Compound, Theory, Remark, Result
tetragonal TaAs(101) on a monoclinic MoTe2(001) substrate, r2SCAN+rVV10, -, work of separation (WoS) 0.969 J m⁻²; minimum interfacial distance 2.70 Å; Φ(TaAs) − Φ(MoTe2) -0.295 eV
hexagonal ScB2(10-11) on a hexagonal MoTe2(0001) substrate, r2SCAN+rVV10, this method failed a lab check: work of separation, work of separation (WoS) 0.713 J m⁻²
cubic PbSe(111) on a hexagonal BN(0001) substrate, r2SCAN+rVV10, -, work of separation (WoS) 0.216 J m⁻²; minimum interfacial distance 3.37 Å; interface dipole 0.278 eV
cubic Ag(100) on a cubic BaZrO3(100) substrate, r2SCAN+rVV10, this method failed a lab check: work of separation, work of separation (WoS) 1.11 J m⁻²